Computed values

We ran r2SCAN+rVV10 on one CO molecule in H-containing amorphous SiOCN (11 at.% H, simulated as Si40O40N18C10H14) (at one cell's bottleneck, in a ring of 9 Si, 3 C, 3 N and 3 O atoms, centred 2.23 Å from the nearest atom of the undisturbed glass, closest contact O to H 2.38 Å) (remark: the glass is a bond-switching model; for the intact gas, which may also react with the glass; the barrier is only a lower bound for its path) and found that its length of the diffusive jump over the energy barrier is 4.7 Å, its largest net atomic displacement in the glass network on barrier crossing is 0.2 Å, its single-jump E_a from the less stable side (coarser settings) is 0.05 eV and its barrier height of that single hop above the lower of its two minima, at coarser numerical settings is 0.96 eV.